HISS run on oxygen vacancy near the interface between HfO2 and Ga-terminated GaAs(001), 2.3 Å into the amorphous HfO2 from interface 2, the lower cation-terminated (001) face of GaAs against HfO2, at a site bonded to 3 Hf (remark: one site in one model; shallow levels aren't counted; the defect moves or rebonds away from this site; a lower structure may be missing) finished: stable charge state q for EF anywhere in the GaAs band gap = 2 e